Relaxed structures from a DFT study of interstitial H near the interface of Si3N4 on Si(111)

They can include metastable forms and reference structures, such as a clean host or a free molecule. Learned potentials proposed many of the starting structures, and made any amorphous part.

A periodic cell (H26N83Si172, charge -1), relaxed in r2SCAN:
281
Lattice="11.5491 0 0 0 13.3358 0 -0.9832 0.6514 26.3475" pbc="T T T"
Si 7.458 6.52 0.409
Si 1.624 3.422 0.486
Si 3.64 6.936 0.554
Si 11.236 0.337 0.737
Si 5.287 3.635 0.7
Si 1.812 10.228 0.668
Si 5.701 10.227 0.722
Si 3.508 0.235 0.786
Si 9.363 3.412 0.986
Si 9.329 10.286 0.951
Si 7.501 0.226 1.158
Si 1.733 5.69 1.242
Si 7.497 8.874 1.386
Si 5.477 5.796 1.516
Si 3.701 9.117 1.455
Si 11.359 9.18 1.456
Si 1.597 12.439 1.5
Si 3.497 2.433 1.583
Si 7.275 2.522 1.613
Si 9.323 5.689 1.592
Si 5.48 12.436 1.55
Si 11.341 2.442 1.715
Si 11.337 6.87 1.747
Si 9.44 12.462 1.821
Si 1.669 5.734 3.675
Si 7.474 9.005 3.795
Si 3.656 9.083 3.82
Si 11.352 9.129 3.832
Si 3.57 2.447 3.934
Si 9.318 5.723 3.926
Si 5.511 5.77 3.895
Si 1.647 12.441 3.88
Si 5.498 12.441 3.894
Si 11.312 2.42 4.028
Si 7.384 2.46 3.955
Si 9.439 12.434 4.104
Si 1.712 7.945 4.547
Si 11.309 4.671 4.636
Si 9.424 7.968 4.61
Si 3.586 11.301 4.609
Si 7.437 11.277 4.6
Si 1.684 1.302 4.744
Si 5.489 1.32 4.71
Si 9.332 1.345 4.749
Si 3.567 4.668 4.685
Si 5.545 7.979 4.669
Si 7.399 4.65 4.751
Si 11.353 11.306 4.778
Si 1.717 7.935 6.938
Si -0.247 4.627 7.006
Si 5.528 7.974 7.025
Si 9.389 7.961 6.975
Si 3.601 11.296 6.954
Si 7.426 11.298 6.976
Si 1.688 1.302 7.092
Si 5.522 1.313 7.063
Si 9.346 1.315 7.1
Si 3.622 4.615 7.052
Si 7.436 4.633 7.085
Si -0.221 11.333 7.092
Si -0.221 6.846 7.749
Si 1.701 10.166 7.728
Si 9.364 10.195 7.715
Si 3.62 6.829 7.813
Si 7.447 6.863 7.797
Si 5.508 10.204 7.796
Si 3.619 13.49 7.797
Si -0.254 0.227 7.878
Si 1.666 3.54 7.851
Si 5.542 3.524 7.903
Si 9.367 3.527 7.87
Si 7.415 13.51 7.865
Si 1.701 10.192 10.047
Si 9.357 10.188 10.035
Si -0.222 6.828 10.098
Si 7.424 6.841 10.144
Si 3.638 13.473 10.13
Si 1.651 3.532 10.226
Si 9.352 3.491 10.245
Si 3.639 6.797 10.177
Si 5.504 10.199 10.16
Si -0.248 13.58 10.238
Si 5.577 3.512 10.275
Si 7.408 13.495 10.259
Si -0.243 9.086 10.71
Si 3.611 2.365 10.835
Si 3.568 9.035 10.842
Si 7.451 9.076 10.842
Si 9.365 5.752 10.87
Si 1.7 12.407 10.879
Si 9.379 12.376 10.883
Si 1.691 5.767 11.01
Si -0.274 2.465 11.134
Si 5.558 5.732 11.117
Si 5.48 12.37 11.112
Si 7.456 2.353 11.175
Si -0.273 9.082 12.997
Si 3.595 2.345 13.125
Si 9.359 5.809 13.188
Si 3.482 9.047 13.152
Si 7.4 9.084 13.158
Si 9.384 12.346 13.202
Si 1.674 12.452 13.211
Si 1.775 5.807 13.399
Si 7.471 2.305 13.642
Si -0.301 2.58 13.56
Si 5.596 5.733 13.559
Si 5.404 12.317 13.552
Si 9.367 8.051 13.871
Si -0.197 11.253 13.883
Si 1.653 1.361 14.028
Si 5.438 8.088 14.004
Si 7.454 11.248 14.024
Si 3.639 4.474 14.08
Si 1.531 8.062 14.073
Si -0.253 5.037 14.207
Si 3.389 11.124 14.174
Si 9.534 1.068 14.291
Si 5.308 1.21 14.329
Si 7.638 4.656 14.333
H 7.642 11.042 15.493
N 9.682 8.226 15.59
N 5.388 8.697 15.626
N 0.15 11.222 15.625
N 1.933 1.441 15.74
N 3.519 3.86 15.679
H 7.079 2.119 15.773
N -0.546 5.87 15.828
N 1.037 8.429 15.798
N 2.997 10.455 15.815
N 9.846 13.579 15.849
N 8.094 4.8 16.031
H 9.367 9.116 15.968
N 4.762 1.218 16.062
H 6.142 8.358 16.221
Si 3.325 2.226 16.305
Si -0.424 7.615 16.312
Si 1.327 10.105 16.322
H 1.52 0.759 16.381
Si 9.719 4.998 16.641
Si 4.295 9.565 16.623
H -0.302 3.16 16.655
Si -0.588 12.393 16.655
N 7.146 2.227 16.785
N 10.271 3.371 16.832
Si 7.099 3.921 17.238
Si 8.752 13.342 17.178
Si 4.021 4.378 17.26
N 7.031 12.994 17.253
Si 5.932 1.135 17.364
N 5.627 4.599 17.486
H 3.221 7.619 17.497
H 8.197 7.847 17.526
H 1.994 5.422 17.643
N 9.659 11.889 17.644
H 3.506 12.419 17.577
N 5.209 10.56 17.674
N 0.637 13.048 17.739
N 3.648 8.497 17.784
N 3.243 2.861 17.883
N 2.936 5.523 18.006
N 10.84 8.147 18.043
N 0.992 10.394 18.022
Si 6.603 11.49 18.03
H 0.301 0.551 18.207
N 9.577 5.789 18.168
Si 9.636 2.689 18.26
N 9.37 1.018 18.416
Si 9.28 7.416 18.401
N 7.843 10.344 18.517
N 3.212 12.152 18.512
N 8.161 3.585 18.616
Si 1.547 11.929 18.716
N 5.122 1.415 19.006
H 10.021 5.334 18.958
Si 0.085 9.33 19.036
H 0.145 3.485 19.131
Si 9.238 11.199 19.12
Si 4.445 11.143 19.175
N 6.127 8.098 19.347
Si 4.435 8.364 19.288
Si 3.748 2.533 19.441
N -0.598 2.852 19.4
H 7.324 1.053 19.534
N 5.88 12.053 19.476
Si 3.077 5.56 19.717
Si 7.339 9.239 19.669
Si 8.684 0.644 19.929
H 1.629 1.699 19.917
N 8.474 7.764 19.987
N 10.344 10.157 19.992
Si 7.769 4.144 20.148
N 3.713 7.102 20.131
N 4.052 4.139 20.247
Si 5.574 13.568 20.166
N 6.595 5.392 20.267
N 4.123 9.795 20.258
N 8.586 12.308 20.297
Si 6.823 6.993 20.448
N 1.177 8.984 20.352
N 1.499 11.952 20.45
N 2.434 1.948 20.488
N 1.523 6.087 20.481
Si 2.2 7.664 20.808
H 9.073 7.87 20.815
N 9.267 4.467 20.895
Si 10.373 3.121 20.974
N 9.169 1.782 21.144
N 6.752 3.206 21.207
Si 5.49 4.389 21.203
N 7.187 9.925 21.203
N 4.363 12.944 21.265
Si 1.35 10.472 21.379
N 6.569 0.629 21.561
Si 2.763 12.493 21.628
N 0.322 3.883 21.745
Si 7.729 11.538 21.706
Si 0.631 5.548 21.823
Si 10.203 10.116 21.77
Si 7.606 1.941 21.959
Si 3.759 9.618 22.031
N 6.517 7.344 22.115
Si 2.07 1.94 22.204
N 10.668 6.215 22.347
N 2.737 10.91 22.337
N 2.728 8.219 22.358
Si 9.405 5.017 22.473
Si 6.593 8.961 22.534
N 0.135 10.433 22.521
N 9.108 11.17 22.599
Si 5.484 13.125 22.571
N 9.586 8.702 22.69
N 5.147 4.979 22.834
N 2.418 13.657 22.779
N 6.517 11.872 23.001
H 2.53 5.401 23.096
N 5.068 9.528 23.064
N 0.603 1.928 23.191
N 3.332 2.682 23.232
N 7.987 5.413 23.242
N 1.624 5.846 23.239
Si 6.426 6.093 23.348
N 9.957 3.63 23.398
Si 0.109 3.542 23.476
Si 10.467 7.449 23.511
N 7.819 1.89 23.653
Si 1.945 7.505 23.746
Si 8.899 9.9 23.777
Si 3.298 1.071 24.032
Si 4.383 3.849 23.986
N 4.965 13.905 24.009
N 0.395 8.167 24.06
N 7.281 9.515 24.066
Si 5.937 10.636 24.069
Si 0.17 9.902 24.18
Si 6.363 1.529 24.555
Si 9.13 2.664 24.574
N 5.604 2.989 24.845
Si 0.591 1.727 24.902
Si 8.316 5.631 24.919
N 9.659 6.719 24.872
H 3.874 7.964 24.913
N 10.154 10.091 24.903
H 2.019 11.129 24.954
N 6.719 6.429 25.102
N 2.937 7.642 25.141
N 0.638 3.505 25.155
H 6.278 3.663 25.205
H 4.96 12.253 25.21
N 10.357 1.478 25.347
H 3.354 5.562 25.303
N 1.119 10.787 25.269
N 2.17 1.013 25.39
N 3.869 4.691 25.376
H 10.109 10.981 25.383
N 5.059 11.249 25.373
N 8.51 4.005 25.579
H 7.679 13.345 25.62
H 10.11 6.966 25.752
H 8.184 11.296 25.847
N 7.073 0.782 25.867

A periodic cell (H26N83Si172, net moment 1 μB), relaxed in r2SCAN:
281
Lattice="11.5491 0 0 0 13.3358 0 -0.9832 0.6514 26.3475" pbc="T T T"
Si 11.132 6.395 0.356
Si 7.446 6.508 0.413
Si 1.625 3.376 0.489
Si 3.609 6.949 0.546
Si 11.227 0.326 0.735
Si 5.271 3.648 0.692
H 11.136 7.935 0.725
Si 5.709 10.209 0.714
Si 1.864 10.296 0.654
Si 3.522 0.236 0.776
Si 9.309 3.335 0.994
Si 9.304 10.352 0.956
Si 7.46 0.215 1.154
Si 1.681 5.664 1.174
Si 7.518 8.865 1.368
Si 3.702 9.12 1.449
Si 5.453 5.808 1.506
Si 11.393 9.474 1.539
Si 1.606 12.473 1.507
Si 3.51 2.418 1.573
Si 7.219 2.488 1.605
Si 9.292 5.6 1.57
Si 5.466 12.407 1.55
Si 11.323 2.427 1.713
Si 9.412 12.504 1.834
Si 1.671 5.721 3.658
Si 7.467 9.015 3.779
Si 3.65 9.087 3.81
Si 3.565 2.425 3.916
Si 7.385 2.458 3.942
Si 9.373 5.748 3.907
Si 5.524 5.785 3.873
Si 11.352 9.132 3.858
Si 1.643 12.434 3.879
Si 5.49 12.439 3.89
Si 11.309 2.407 4.022
Si 9.422 12.437 4.109
Si 1.714 7.936 4.542
Si 3.576 4.659 4.624
Si 11.324 4.655 4.646
Si 9.41 7.984 4.619
Si 3.58 11.301 4.617
Si 7.424 11.279 4.607
Si 5.489 1.319 4.714
Si 7.431 4.669 4.701
Si 5.54 7.989 4.666
Si 1.679 1.295 4.752
Si 9.328 1.349 4.759
Si 11.339 11.306 4.767
Si 1.704 7.936 6.936
Si -0.25 4.637 7.014
Si 3.595 4.633 7.015
Si 7.448 4.649 7.048
Si 5.525 7.984 7.022
Si 9.386 7.969 6.984
Si 3.597 11.3 6.96
Si 7.416 11.302 6.98
Si 1.684 1.304 7.097
Si 5.515 1.313 7.061
Si 9.339 1.319 7.106
Si -0.229 11.333 7.087
Si 1.695 10.172 7.727
Si 9.356 10.203 7.72
Si 1.66 3.543 7.848
Si 3.614 6.837 7.803
Si -0.229 6.852 7.757
Si 7.442 6.87 7.792
Si 5.502 10.209 7.803
Si 3.613 13.494 7.803
Si -0.26 0.231 7.878
Si 5.536 3.54 7.856
Si 9.361 3.532 7.867
Si 7.408 13.514 7.869
Si 1.695 10.192 10.047
Si 9.351 10.193 10.04
Si -0.228 6.832 10.105
Si 7.419 6.846 10.141
Si 3.633 13.476 10.135
Si 1.648 3.537 10.225
Si 5.57 3.526 10.244
Si 9.347 3.498 10.243
Si 3.633 6.801 10.171
Si 5.499 10.202 10.166
Si -0.254 13.58 10.238
Si 7.401 13.498 10.263
Si -0.25 9.09 10.715
Si 3.611 2.373 10.827
Si 3.562 9.038 10.842
Si 7.446 9.079 10.844
Si 9.358 5.756 10.872
Si 1.693 12.408 10.88
Si 9.373 12.381 10.887
Si 1.687 5.771 11.01
Si -0.279 2.467 11.13
Si 5.552 5.736 11.109
Si 5.474 12.373 11.117
Si 7.446 2.362 11.163
Si -0.277 9.082 13.002
Si 3.598 2.351 13.121
Si 9.354 5.81 13.191
Si 3.476 9.047 13.154
Si 7.395 9.083 13.161
Si 9.38 12.346 13.207
Si 1.67 12.451 13.214
Si 1.773 5.807 13.399
Si 7.465 2.309 13.64
Si -0.303 2.58 13.56
Si 5.592 5.734 13.555
Si 5.4 12.318 13.557
Si 9.362 8.05 13.875
Si -0.201 11.252 13.887
Si 1.655 1.364 14.022
Si 5.432 8.088 14.003
Si 7.449 11.248 14.026
Si 3.637 4.476 14.082
Si 1.527 8.061 14.076
Si -0.255 5.035 14.203
Si 3.385 11.123 14.178
Si 9.532 1.066 14.295
Si 5.307 1.212 14.33
Si 7.632 4.657 14.336
H 7.637 11.04 15.495
N 9.678 8.223 15.593
N 5.38 8.686 15.628
N 0.146 11.218 15.627
N 1.936 1.443 15.733
N 3.518 3.865 15.683
H 7.084 2.124 15.779
N -0.548 5.865 15.822
N 1.033 8.424 15.8
N 2.994 10.45 15.818
N 9.843 13.573 15.853
N 8.088 4.801 16.034
H 9.364 9.112 15.973
N 4.764 1.221 16.061
H 6.13 8.339 16.223
Si 3.326 2.229 16.305
Si -0.428 7.609 16.313
Si 1.323 10.1 16.325
H 1.526 0.757 16.371
H -0.308 3.154 16.649
Si 9.716 4.994 16.636
Si 4.292 9.56 16.628
Si -0.588 12.389 16.66
N 7.147 2.23 16.792
N 10.267 3.367 16.83
Si 7.096 3.923 17.248
Si 8.754 13.339 17.185
Si 4.017 4.38 17.268
N 7.032 12.992 17.257
Si 5.933 1.134 17.364
N 5.623 4.601 17.496
H 3.215 7.616 17.505
H 8.186 7.832 17.529
H 3.504 12.418 17.585
H 1.986 5.417 17.655
N 5.209 10.556 17.677
N 9.663 11.886 17.657
N 0.642 13.044 17.738
N 3.646 8.493 17.79
N 3.242 2.859 17.884
N 2.927 5.518 18.022
N 10.836 8.14 18.046
N 0.985 10.389 18.026
Si 6.604 11.486 18.032
H 0.308 0.55 18.203
N 9.58 5.783 18.164
Si 9.634 2.69 18.262
N 9.373 1.018 18.421
Si 9.275 7.408 18.4
N 7.844 10.341 18.525
N 3.21 12.145 18.518
N 8.162 3.587 18.625
Si 1.544 11.923 18.719
H 10.096 5.352 18.923
N 5.121 1.412 19.006
Si 0.081 9.321 19.04
H 0.156 3.479 19.127
Si 9.24 11.193 19.132
Si 4.447 11.139 19.178
Si 4.429 8.359 19.296
Si 3.746 2.53 19.443
N -0.597 2.861 19.401
N 6.123 8.096 19.358
H 7.328 1.049 19.539
N 5.882 12.049 19.479
Si 3.07 5.554 19.732
Si 7.338 9.235 19.674
Si 8.689 0.643 19.934
H 1.634 1.674 19.915
N 8.471 7.756 19.99
N 10.338 10.136 20.007
N 3.705 7.098 20.142
Si 7.778 4.152 20.157
Si 5.572 13.565 20.164
N 4.05 4.134 20.257
N 6.596 5.392 20.274
N 4.121 9.793 20.264
N 8.592 12.306 20.309
N 1.176 8.978 20.355
N 2.429 1.947 20.488
N 1.515 6.081 20.511
Si 6.822 6.992 20.455
N 1.492 11.945 20.453
Si 2.194 7.661 20.82
H 9.074 7.854 20.814
N 9.277 4.481 20.912
Si 10.375 3.126 20.972
N 9.171 1.788 21.146
N 6.762 3.213 21.217
Si 5.493 4.386 21.205
N 7.194 9.916 21.212
N 4.362 12.935 21.263
Si 1.348 10.464 21.382
N 6.56 0.635 21.559
Si 2.76 12.488 21.624
Si 7.739 11.528 21.711
N 0.322 3.879 21.77
Si 10.203 10.077 21.787
Si 0.645 5.543 21.87
Si 7.604 1.938 21.959
Si 3.76 9.623 22.033
N 6.521 7.339 22.128
Si 2.061 1.935 22.202
N 2.733 10.91 22.343
N 2.721 8.228 22.369
Si 9.411 5.004 22.498
N 10.685 6.189 22.453
Si 6.595 8.957 22.544
N 0.138 10.4 22.53
N 9.114 11.144 22.605
Si 5.484 13.12 22.567
N 5.155 4.974 22.842
N 9.589 8.669 22.755
N 2.416 13.653 22.774
N 6.527 11.873 23.002
H 2.571 5.439 23.096
N 5.07 9.53 23.067
N 0.59 1.901 23.19
N 3.322 2.677 23.235
N 8.004 5.426 23.268
N 1.655 5.854 23.267
N 9.947 3.614 23.421
Si 6.431 6.088 23.355
Si 0.094 3.51 23.485
Si 10.475 7.432 23.608
N 7.809 1.875 23.655
Si 1.957 7.515 23.76
Si 8.898 9.898 23.799
Si 3.296 1.062 24.025
Si 4.377 3.843 23.985
N 4.96 13.894 24.007
N 0.406 8.168 24.129
N 7.278 9.516 24.084
Si 5.938 10.64 24.067
Si 0.17 9.91 24.196
Si 6.351 1.519 24.554
Si 9.116 2.638 24.578
Si 0.587 1.695 24.899
N 5.591 2.979 24.851
Si 8.314 5.611 24.944
H 3.891 7.974 24.933
N 10.155 10.106 24.924
H 1.993 11.209 24.906
N 9.687 6.71 25.035
N 6.726 6.423 25.117
N 0.638 3.474 25.16
H 6.269 3.652 25.206
N 2.952 7.651 25.151
H 4.942 12.252 25.208
N 10.347 1.455 25.349
H 3.355 5.57 25.29
N 1.121 10.83 25.258
N 2.169 0.99 25.386
N 3.861 4.696 25.371
H 10.112 11.005 25.384
N 5.06 11.25 25.374
N 8.491 3.978 25.59
H 7.655 13.333 25.629
H 8.213 11.354 25.848
N 7.059 0.778 25.873

A periodic cell (H26N83Si172, net moment 1 μB), relaxed in r2SCAN:
281
Lattice="11.5491 0 0 0 13.3358 0 -0.9832 0.6514 26.3475" pbc="T T T"
Si 7.466 6.528 0.396
Si 1.617 3.42 0.5
Si 3.641 6.949 0.561
Si 11.239 0.339 0.729
Si 5.29 3.634 0.69
Si 1.827 10.23 0.663
Si 5.709 10.239 0.719
Si 3.51 0.237 0.781
Si 9.371 3.414 0.989
Si 9.325 10.292 0.958
Si 7.507 0.235 1.149
Si 1.74 5.697 1.301
Si 11.303 6.904 1.364
Si 7.497 8.877 1.385
Si 5.484 5.794 1.509
Si 3.713 9.126 1.457
Si 11.366 9.213 1.486
Si 1.598 12.441 1.497
Si 3.502 2.435 1.584
Si 7.276 2.529 1.614
Si 9.322 5.695 1.607
Si 5.485 12.447 1.55
Si 11.341 2.437 1.722
Si 9.442 12.473 1.821
Si 1.722 5.706 3.745
Si 7.471 9.011 3.795
Si 3.659 9.083 3.821
Si 3.576 2.43 3.932
Si 9.337 5.733 3.947
Si 5.532 5.778 3.888
Si 11.354 9.132 3.867
Si 1.65 12.436 3.877
Si 5.501 12.441 3.893
Si 11.317 2.416 4.032
Si 7.392 2.458 3.955
Si 9.436 12.436 4.102
Si 1.722 7.942 4.568
Si 9.413 7.979 4.636
Si 3.588 11.301 4.616
Si 7.436 11.278 4.607
Si 5.497 1.315 4.72
Si 3.612 4.645 4.694
Si 11.322 4.662 4.659
Si 5.546 7.983 4.679
Si 1.686 1.297 4.753
Si 9.336 1.347 4.761
Si 7.415 4.653 4.751
Si 11.35 11.312 4.78
Si -0.247 4.632 7.024
Si 1.714 7.935 6.955
Si 5.53 7.978 7.034
Si 9.389 7.965 6.998
Si 3.604 11.298 6.96
Si 7.424 11.3 6.982
Si 1.69 1.3 7.101
Si 5.524 1.311 7.07
Si 9.346 1.314 7.11
Si 3.62 4.619 7.065
Si 7.444 4.639 7.087
Si -0.221 11.329 7.097
Si 1.704 10.171 7.736
Si 9.361 10.199 7.726
Si -0.223 6.849 7.765
Si 3.622 6.833 7.822
Si 7.445 6.866 7.809
Si 5.508 10.207 7.805
Si 3.62 13.491 7.806
Si -0.254 0.228 7.883
Si 1.665 3.537 7.859
Si 5.547 3.524 7.902
Si 9.367 3.525 7.879
Si 7.415 13.509 7.874
Si 9.356 10.19 10.046
Si -0.224 6.83 10.111
Si 1.701 10.192 10.055
Si 3.638 13.473 10.137
Si 1.65 3.534 10.234
Si 3.638 6.8 10.186
Si 7.422 6.844 10.154
Si 5.504 10.201 10.168
Si -0.25 13.578 10.243
Si 5.576 3.516 10.276
Si 9.351 3.493 10.253
Si 7.406 13.495 10.267
Si -0.245 9.089 10.718
Si 3.611 2.366 10.836
Si 3.568 9.037 10.849
Si 7.449 9.078 10.85
Si 9.363 5.753 10.877
Si 1.698 12.408 10.884
Si 9.377 12.378 10.89
Si 1.69 5.768 11.017
Si -0.275 2.464 11.138
Si 5.555 5.734 11.123
Si 5.479 12.371 11.12
Si 7.454 2.355 11.177
Si -0.275 9.083 13.004
Si 3.594 2.346 13.127
Si 9.357 5.811 13.193
Si 3.48 9.049 13.159
Si 7.398 9.085 13.165
Si 9.382 12.347 13.209
Si 1.672 12.452 13.216
Si 1.774 5.809 13.404
Si 7.467 2.307 13.644
Si -0.302 2.582 13.564
Si 5.592 5.735 13.563
Si 5.403 12.317 13.559
Si 9.365 8.052 13.876
Si -0.199 11.254 13.888
Si 1.651 1.362 14.028
Si 5.435 8.09 14.009
Si 7.453 11.249 14.029
Si 3.637 4.474 14.08
Si 1.529 8.064 14.078
Si -0.254 5.038 14.208
Si 3.387 11.126 14.179
Si 9.532 1.07 14.293
Si 5.305 1.21 14.331
Si 7.634 4.657 14.332
H 7.641 11.042 15.498
N 9.681 8.227 15.592
N 5.386 8.697 15.631
N 0.15 11.223 15.627
N 1.931 1.439 15.739
N 3.515 3.858 15.677
H 7.07 2.116 15.77
N -0.548 5.87 15.825
N 1.036 8.43 15.801
N 2.995 10.456 15.818
N 9.843 13.578 15.848
N 8.088 4.804 16.028
H 9.366 9.116 15.971
N 4.759 1.218 16.062
H 6.14 8.358 16.226
Si 3.321 2.225 16.305
Si -0.425 7.615 16.314
Si 1.326 10.106 16.326
H 1.519 0.755 16.378
H -0.308 3.161 16.646
Si 9.714 4.999 16.636
Si 4.292 9.565 16.628
Si -0.589 12.394 16.657
N 7.144 2.226 16.781
N 10.263 3.369 16.816
Si 7.095 3.921 17.234
Si 8.748 13.338 17.176
Si 4.018 4.378 17.257
N 7.026 12.992 17.255
Si 5.93 1.134 17.364
N 5.623 4.599 17.484
H 3.218 7.618 17.5
H 8.192 7.842 17.524
H 1.994 5.429 17.64
N 9.657 11.887 17.642
H 3.505 12.422 17.585
N 5.205 10.56 17.681
N 0.635 13.049 17.742
N 3.642 8.498 17.787
N 3.239 2.861 17.882
N 2.937 5.526 18.002
N 10.837 8.146 18.045
N 0.989 10.395 18.026
Si 6.599 11.489 18.034
H 0.302 0.555 18.206
Si 9.629 2.687 18.245
N 9.574 5.787 18.164
N 9.365 1.018 18.411
Si 9.276 7.414 18.398
N 7.84 10.344 18.517
N 3.21 12.153 18.519
N 8.157 3.584 18.609
Si 1.544 11.93 18.72
H 10.045 5.339 18.942
N 5.12 1.414 19.007
Si 0.083 9.329 19.037
H 0.148 3.478 19.107
Si 9.235 11.199 19.118
Si 4.442 11.142 19.181
N 6.125 8.101 19.347
Si 4.433 8.364 19.289
Si 3.747 2.533 19.439
N -0.599 2.852 19.379
H 7.324 1.054 19.539
N 5.878 12.052 19.483
Si 3.079 5.561 19.711
Si 7.338 9.24 19.669
Si 8.686 0.644 19.926
H 1.63 1.691 19.92
N 8.47 7.763 19.985
N 10.342 10.157 19.993
Si 7.764 4.143 20.14
N 3.714 7.101 20.134
N 4.049 4.138 20.244
Si 5.573 13.569 20.168
N 6.592 5.393 20.266
N 4.119 9.793 20.265
N 8.586 12.308 20.296
Si 6.821 6.993 20.443
N 1.175 8.983 20.356
N 2.433 1.949 20.489
N 1.523 6.088 20.469
N 1.496 11.952 20.455
Si 2.199 7.663 20.805
H 9.073 7.864 20.81
N 9.262 4.458 20.89
Si 10.374 3.121 20.95
N 9.175 1.782 21.141
N 6.748 3.204 21.201
Si 5.487 4.387 21.197
N 7.186 9.927 21.205
N 4.36 12.948 21.271
Si 1.346 10.471 21.38
N 6.572 0.627 21.564
Si 2.761 12.491 21.632
N 0.307 3.883 21.732
Si 7.725 11.543 21.704
Si 0.618 5.547 21.794
Si 10.196 10.121 21.767
Si 7.609 1.943 21.953
Si 3.754 9.614 22.035
N 6.516 7.346 22.113
Si 2.073 1.941 22.203
N 10.657 6.228 22.303
N 2.732 10.906 22.343
N 2.721 8.209 22.365
Si 9.403 5.018 22.462
Si 6.591 8.963 22.534
N 0.13 10.428 22.523
N 9.104 11.176 22.602
Si 5.484 13.126 22.573
N 9.573 8.707 22.692
N 5.142 4.981 22.831
N 2.414 13.658 22.784
N 6.514 11.871 23.004
H 2.496 5.374 23.1
N 5.064 9.523 23.069
N 0.614 1.952 23.199
N 3.337 2.682 23.231
N 7.972 5.399 23.225
N 1.594 5.831 23.233
Si 6.42 6.093 23.334
N 9.966 3.658 23.418
Si 0.117 3.568 23.475
Si 10.461 7.448 23.479
N 7.824 1.902 23.649
Si 1.929 7.492 23.742
Si 8.894 9.907 23.779
Si 3.301 1.073 24.03
Si 4.385 3.85 23.981
N 4.968 13.908 24.013
N 0.381 8.158 24.062
N 7.277 9.516 24.072
Si 5.933 10.636 24.067
Si 0.161 9.896 24.178
Si 6.367 1.536 24.548
Si 9.136 2.671 24.57
N 5.606 2.994 24.849
N 9.672 6.672 24.832
Si 0.598 1.745 24.904
Si 8.31 5.611 24.894
H 3.857 7.928 24.912
N 10.15 10.1 24.909
H 2.013 11.126 24.942
N 6.729 6.429 25.099
N 2.916 7.618 25.147
N 0.643 3.522 25.169
H 6.285 3.67 25.196
H 4.951 12.256 25.201
N 10.364 1.488 25.348
H 3.362 5.57 25.299
N 1.12 10.774 25.269
N 2.173 1.021 25.392
N 3.868 4.695 25.372
H 10.114 11.009 25.353
N 5.06 11.254 25.374
N 8.506 4.005 25.586
H 10.278 6.732 25.649
H 7.682 13.349 25.612
N 7.081 0.789 25.862
H 8.202 11.298 25.856
